Computed values

ZrMoCN in P3m1; SCAN (remark: doubtful: it includes the strain energy of another functional's geometry); ΔH<sub>f</sub> -0.51 eV per atom
rhombohedral In<sub>5</sub>PAs<sub>4</sub> in R3m; PET-MAD-S 1.6 (machine-learned potential); cell volume per atom 27.9 A^3/atom
orthorhombic MnSiO<sub>4</sub> in Cmmm, ε<sub>biax</sub> = +1% in the (001) plane; PBE; maximum first-shell Mn–neighbour separation r<sub>max</sub> 1.964 Å; ε<sub>⊥</sub> (normal to the (001) plane) -0.558 %
monoclinic Ti<sub>3</sub>VO<sub>8</sub> in Cm, ε<sub>biax</sub> = -3% in the (001) plane; PBEsol; cell volume per atom 11.4 A^3/atom
α-ZrSi in Pnma; LDA; θ<sub>D</sub> from the mean sound velocity 539.8 K
trigonal Zn<sub>2</sub>SbBr in P3m1; LDA; ΔH<sub>f</sub> -0.24 eV per atom
orthorhombic NbRh in Pmma, uniaxially strained by -2% along [010]; r2SCAN; density of states within about 0.2 eV of the Fermi energy 0.902 states/eV per atom; mean Fermi speed 4.394 10⁵ m/s; uniaxial stress (+ tensile, − compressive) -7.309 GPa
trigonal MgZn<sub>3</sub>O<sub>4</sub> in P3m1, +1% (0001) biaxial strain, out-of-plane dimension fixed; PBE; average nearest-neighbor distance 2.013 Å; shortest Mg–neighbor distance in the first coordination shell 2.001 Å; maximum first-shell Mg–neighbour separation r<sub>max</sub> 2.012 Å
rhombohedral Zr<sub>2</sub>W<sub>3</sub>N<sub>5</sub> in R-3m; PET-OMat-S (machine-learned potential); cell volume per atom 11.0 A^3/atom
orthorhombic B<sub>3</sub>NP<sub>2</sub> in Imm2; GFN1-xTB (tight binding); bulk modulus K 208 GPa
Fe3Co3Ga2C in P4mm, at 4.5 GPa; PBE; magnetic moment per atom 0.81 μ_B/atom
In4Ga2Sb3As3 in Cm; PBE; ΔH<sub>f</sub> -0.16 eV per atom